crystal; symmetry; case; method; remark; result; lab value
monoclinic Mo3IrO8; #10; -; DFT (PBEsol); -; average volume per atom 11.1 Å3/atom; -
rock-salt NbC; Fm-3m; (001) surface, 8.9 Å film; DFT (PBEsol); -; surface energy γ 1.70 J/m²; NbC (Fm-3m): mean surface energy = 2.35 J/m²
triclinic GaSiGe2; #1; neutral missing Ga atom (next to 3 Ga, 4 Ge and 3 Si), periodic cell with 32 atoms; optB86b-vdW; -; density of states within about 0.4 eV of the Fermi energy 0.377 states/eV per atom; -
rhombohedral ordered LiCd0.5Zn0.5P(11-20); #160; slab thickness = 6.3 Å; MACE-MPA-0 (machine-learned potential); -; surface energy γ 0.55 J/m²; -
monoclinic CdBiO2Br; #11; -; MACE-MPA-0 (machine-learned potential); -; formation energy per atom -1.30 eV per atom; -
4H-SnS2; -; nanosheet, 4-layer stack; PBE+D3(BJ); doubtful; ionisation energy 6.61 eV; SnS2 (P-3m1): ionisation energy = 6.44 eV (single crystal, 300 K, slight surface contamination, possible band bending, XPS)
triclinic ordered Mg0.375Zn0.625Se0.75Te0.25; #1; -; HSE06@PBE; -; computed band-gap energy 2.23 eV; -
tetragonal ordered Cd0.5Mg0.25Zn0.25Te; #82; -; revPBE+D3(BJ); -; average volume per atom 32.2 Å3/atom; -
rhombohedral ordered Cd0.8Hg0.2S0.2Se0.8(11-20); #160; slab thickness = 8.6 Å; Stillinger-Weber (force field); -; surface energy γ 0.75 J/m²; -
Ge-III(001); -; H-terminated 7.1 Å slab; PET-OMat-S (machine-learned potential); -; surface energy γ relative to the bulk crystal and gas-phase H2 0.361 J/m²; -
orthorhombic Al2B2PN3; #44; -; PBE+D3(BJ); -; formation energy per atom -0.65 eV per atom; -
triclinic ZrGeSi2N4O2; #1; -; DFT (PBEsol); -; formation energy per atom -1.49 eV per atom; -
orthorhombic ordered PbS0.5Se0.5(100); #31; slab thickness = 4.3 Å; DFT (PBEsol); -; "mean nearest-neighbor separation 2.753 Å; distance between the top and bottom atomic planes of the slab 2.158 Å; minimum nearest-neighbour distance 2.704 Å"; -
GeSSe; -; neutral missing Ge atom in a sheet, periodic cell with 48 atoms; r2SCAN meta-GGA; doubtful; E_vac − E_F 5.65 eV; -
cubic ordered Mg0.5Zn0.5In2O4; #216; -; MACE-MPA-0 (machine-learned potential); -; formation energy per atom -1.85 eV per atom; -
monoclinic VMoNi4; #12; -; PET-OMat-S (machine-learned potential); -; formation energy per atom -0.16 eV per atom; -
trigonal La4Y2O9; #156; -; DFT (PBE); -; "unit-cell edge length a 3.856 Å; c 18.26 Å"; -
trigonal CdMn3Te4(10-10); #164; slab thickness = 3.7 Å; DFT (PBE); not the ground state; "density of states within about 0.2 eV of the Fermi energy 0.472 states/eV per atom; DOS spin polarization near E_F 43.43 %; maximum local spin moment 4.024 μ_B"; -
PdTe2; Pa-3; (001) surface, 10.0 Å film; DFT (PBE); -; surface energy γ 0.26 J/m²; -
hexagonal BaAgAs(11-20); #194; slab thickness = 6.8 Å; r2SCAN meta-GGA; -; "mean nearest-neighbor separation 2.809 Å; distance between the top and bottom atomic planes of the slab 4.796 Å; minimum nearest-neighbour distance 2.544 Å"; -
trigonal WNbS2Se2; #156; neutral S on the Se site (next to 3 Nb), vs. pure elements, 24 atoms/cell; PBE+D3(BJ); -; formation energy E_f -0.56 eV; -
trigonal IrCo2; #164; -; DFT (PBE); -; formation energy per atom 0.07 eV per atom; -
rhombohedral BiAsFeAlO6; #146; -; DFT (PBE); -; computed band-gap energy 0.86 eV; -
tetragonal YCoGa5; #123; -; DFT (PBEsol); -; density of states within about 0.4 eV of the Fermi energy 0.345 states/eV per atom; -